With HSE06, we obtain for Zn₃Cu (space group P6₃/mmc) a calculated Eg of 0.00 eV. With LDA, we obtain for SrLiBi (space group P6₃/mmc) (remark: without LO-TO splitting) a top zone-centre optical mode of 364 cm^-1. Calculations on Cr₂Ni₃Pt₃ (space group Fmmm) with AM05 yield a magnetic moment of 0.56 Bohr magnetons per atom. Calculations on TiPH (space group F-43m) with BLYP (remark: without LO-TO splitting) yield a top zone-centre optical mode of 380 cm^-1. Calculations on ZnAsSe₂S (space group P1̄) with rVV10 yield a minimum optical phonon frequency ω_min at the Γ point (imaginary modes negative) of 25.45 cm^-1. Calculations on K₂Au₂ICl₃ (space group Cm) with PBEsol yield a direction-averaged hole mass mh (harmonic mean) of 2.477 m0, an arithmetic mean of the Voigt and Reuss shear moduli of 2.10 GPa, a VRH-averaged elastic modulus E of 5.66 GPa, a maximum phonon frequency at Γ (simulation cell) of 344.9 cm^-1, a Poisson's ratio (Voigt–Reuss–Hill average) of 0.349 and a polycrystalline longitudinal sound velocity of 1.506 km/s. Calculations on Mg₂AuN (space group R3m) with r²SCAN yield a mean density of states in a window of roughly ±0.2 eV centred on EF of 0.125 states/eV per atom. Calculations on TaSi₃Ge₄ (space group R3m) with rSCAN yield a mean density of states in a window of roughly ±0.2 eV centred on EF of 0.495 states/eV per atom. With MACE-MPA-0 (machine-learned potential), we obtain for Ti₆Se₅O (space group P6̄2m) a maximum phonon frequency at Γ (simulation cell) of 289.3 cm^-1. Calculations on Zn₃HgW₂O₈ (space group P1) with r²SCAN yield an εs of 19.1. Calculations on Pt3Pd (space group I4/mmm) (+1.5% biaxial strain in the (001) plane) with EAM (force field) yield an E_strain of 4.448 meV atom⁻¹ and a mean biaxial stress (tension positive) of 3.047 GPa. Calculations on Mg₃CdZn₂Se₆ (space group P1) with PBEsol yield an E_f of -0.92 eV atom⁻¹.